PET-OMat-S+D3(BJ) (machine-learned potential) predicts that In1 S1 Sb1 Te2 (space group R3m) (remark: doubtful: the cell is unstable against strain in DFT) has an isotropic shear modulus μ (Hill approximation) of 9.34 GPa, a Hill-averaged Young's modulus of 25.98 GPa, a single-crystal elastic constant C11 of 64.20 GPa, a single-crystal elastic constant C12 of 43.88 GPa, a single-crystal elastic constant C13 of 24.86 GPa and a single-crystal elastic constant C33 of 51.16 GPa.